Compound & Symmetry & Method & Computed Eg^dir [eV] \\
\hline
cubic Rb2PbCl6 & Fm-3m, no. 225 & GW (G0W0 from PBE) & 2.871 \\